With rev-vdW-DF2//r2SCAN+rVV10, we obtain for bis(ethylcyclopentadienyl)ruthenium adsorbed on a full inhibitor layer of butyl(dimethylamino)dimethylsilane (bound by SiMe2(nBu)(NMe2) + H* → SiC6H15* + C2H7N; 0.7 per nm²) on SiOCH, modeled as methylated amorphous SiO2 with 2.8 Si-CH3 and 1.4 OH per nm² (supercell area of 1.45 nm²) (remark: not checked against measurements; one patch of a glass that a learned potential made; the slab may have a lower form) an energy of molecular adsorption, with negative values meaning bound of -0.64 eV. With rev-vdW-DF2//r2SCAN+rVV10, we obtain for pyrrole adsorbed on amorphous Si3N4 surface with 4.3 NH2 nm⁻² and 4.3 NH nm⁻² (supercell area of 1.16 nm²) (remark: not checked against measurements; one patch of a glass that a learned potential made; the slab has a lower form) an energy of molecular adsorption, with negative values meaning bound of -0.72 eV. Calculations on HfI4 adsorbed on a full inhibitor layer of butanethiol (bound by BuSH → C4H9S* + ½ H2; 5.7 per nm²), less one molecule per cell, on clean Ru(0001) (supercell area of 1.57 nm²) with rev-vdW-DF2//r2SCAN+rVV10 (remark: not checked against measurements; it binds more strongly between the inhibitors) yield an energy of molecular adsorption, with negative values meaning bound of -0.64 eV. Calculations on (dimethylamino)trimethylsilane adsorbed on (-111) facet of monoclinic HfO2 bearing 2.3 terminal and 2.3 bridging hydroxyl (OH) groups per square nanometer (supercell area of 1.31 nm²) with r2SCAN+rVV10 (remark: not checked against measurements) yield an energy of molecular adsorption, with negative values meaning bound of -1.25 eV. Calculations on (diisopropylamino)silane adsorbed on a full inhibitor layer of aniline (bound by aniline → C6H6N* + ½ H2; 2.6 per nm²), less one molecule per cell, on clean Mo(110) (supercell area of 1.54 nm²) with rev-vdW-DF2//r2SCAN+rVV10 (remark: not checked against measurements) yield an energy of molecular adsorption, with negative values meaning bound of -3.15 eV. Calculations on MoO2Cl2 adsorbed on a full inhibitor layer of CF3COOH (bound by CF3COOH + OH* → C2O2F3* + H2O; 3.6 per nm²), less one molecule per cell, on amorphous Al2O3 with 7.2×10¹⁴ OH/cm² (supercell area of 1.11 nm²) with HSE06-D3(BJ)//r2SCAN+rVV10 (remark: not checked against measurements; one patch of a glass that a learned potential made; the slab has a lower form) yield an energy of molecular adsorption, with negative values meaning bound of -1.19 eV. Calculations on pentakis(dimethylamido)tantalum adsorbed on a full inhibitor layer of (dimethylamino)trimethylsilane (bound by SiMe3(NMe2) → SiC5H14N* + ½ H2; 2.0 per nm²), less one molecule per cell, on clean W(110) (supercell area of 1.48 nm²) with optB88-vdW//r2SCAN+rVV10 (remark: not checked against measurements; its electronic state is in doubt) yield an energy of molecular adsorption, with negative values meaning bound of -1.49 eV. With rev-vdW-DF2//r2SCAN+rVV10, we obtain for (1-ethyl-1,4-cyclohexadiene)(ethylbenzene)ruthenium adsorbed on a full inhibitor layer of trimethoxy(propyl)silane (bound by Si(nPr)(OMe)3 → SiC5H13O2* + CH3O*; 1.7 per nm²) on pristine (100) surface of TiN (supercell area of 1.78 nm²) (remark: not checked against measurements; its electronic state is in doubt) an energy of molecular adsorption, with negative values meaning bound of -0.60 eV. Calculations on bis(cyclopentadienyl)ruthenium adsorbed on m-ZrO2(-111) hydroxylated with 4.5 bridging OH nm⁻² (supercell area of 1.33 nm²) with ωB97M-V//r2SCAN+rVV10 (remark: not checked against measurements) yield an energy of molecular adsorption, with negative values meaning bound of -0.95 eV. With rev-vdW-DF2//r2SCAN+rVV10, we obtain for tricarbonyl(2,3-dimethylbutadiene)ruthenium adsorbed on a full inhibitor layer of ethanol (bound by EtOH → C2H5O* + ½ H2; 4.7 per nm²) on clean Cu(111) (supercell area of 1.48 nm²) (remark: not checked against measurements) an energy of molecular adsorption, with negative values meaning bound of -0.39 eV. Calculations on GeH4 adsorbed on amorphous Si2N2O slab bearing NH2 (1.7 nm⁻²), OH (3.4 nm⁻²) and NH (3.4 nm⁻²) (supercell area of 1.18 nm²) with rev-vdW-DF2//r2SCAN+rVV10 (remark: not checked against measurements; one patch of a glass that a learned potential made; the slab has a lower form) yield an energy of molecular adsorption, with negative values meaning bound of -0.24 eV.